Task: estimate the PET-OMat-S (machine-learned potential) result for the (100) surface of orthorhombic NiGe in Pnma (10.7 Å film).
Answer: surface energy per unit area 1.63 J/m²

Q: What does DFT-PBEsol give for Sn<sub>2</sub>Ge<sub>2</sub>HfSi<sub>3</sub>O<sub>16</sub> in Pmm2, orthorhombic (remark: doubtful: the cell and its end members may not have kept one structure)?
A: The ΔH<sub>mix</sub> relative to SnGeSi<sub>2</sub>O<sub>8</sub> (Imm2) and SnGeHf<sub>2</sub>O<sub>8</sub> (Imm2) is 37.34 meV atom⁻¹.

Task: estimate the HSE06+D3(BJ) result for the (11-20) surface of CuPt-ordered In<sub>0.5</sub>Ga<sub>0.5</sub>Sb in R3m, rhombohedral (8.9-Å-thick slab).
Answer: EA 3.66 eV

Q: What does DFT (LDA) give for a N<sub>O</sub> center in rhombohedral lanthanum aluminate (doped with 16.7% nitrogen)?
A: The lattice parameter a is 5.346 Å, the lattice constant c is 13.04 Å, the average distance from the dopant site to its 2 nearest neighbors is 1.919 Å and the per-atom volume change ΔV/V<sub>0</sub> is 1.503 %.

Task: estimate the r²SCAN+SOC result for a Te<sub>Sb</sub> center (site 2 of 5) in In<sub>2</sub>Ga<sub>4</sub>PSb<sub>5</sub> in Pm, monoclinic (1 out of 10) (remark: doubtful: it includes the strain energy of another functional's geometry).
Answer: substitution energy 0.16 eV

Q: What does PET-OMAD-S (machine-learned potential) give for the (100) surface of Pd2GeSi in Pmn21 (6.9 Å film)?
A: The surface energy per unit area is 1.38 J/m².

Task: estimate the PET-MAD-S 1.6 (machine-learned potential) result for a neutral Va<sub>Ta</sub> center (site 1 of 3) in Ta<sub>3</sub>NbSi<sub>4</sub>C<sub>8</sub> in P3m1, trigonal (48-atom simulation cell, with respect to the elemental phases).
Answer: formation energy 4.58 eV

Q: What does DFT-PBE give for a Ni<sub>Zn</sub> center in CoZnO<sub>3</sub> in R-3, rhombohedral (1 out of 8) (remark: doubtful)?
A: The total spin magnetic moment of the cell is 6 μB and the highest spin magnetic moment among all atomic sites is 0.706 μB.

Q: What does DFT-PBE give for S substituting for Te (site 2 of 6) in a sheet of Bi2InSbTe6 (1 in 12) (remark: doubtful: it includes the strain energy of another functional's geometry)?
A: The substitution energy is -0.02 eV.

Q: What does hybrid DFT (HSE06) give for ScLaBiFeO<sub>6</sub> in R3, rhombohedral (remark: not the ground state)?
A: The calculated E<sub>gap</sub> is 3.37 eV.

Task: estimate the DFT-PBEsol result for As substituting for Se in a sheet of WSeS (8.33% As).
Answer: vertical height h between the lowest and highest atoms 3.344 Å, average distance from the dopant site to its 3 nearest neighbors 2.558 Å and relative variation of the area per atom -0.142 %

Task: estimate the DFT (r2SCAN) result for the (11-20) surface of CoPtNi in P3m1, trigonal (6.6-Å-thick slab).
Answer: electron work function 4.67 eV